Simulation summary

At the HSE06+D3 level, a 2D sheet of Ca2In2S5 shows an IP of 6.2 eV.

According to rev-vdW-DF2, a 2D sheet of scandium sesquiselenide (Sc2Se3) (bilayer, 0° twist, Se over deeper-lying Se) has an IP of 6.4 eV.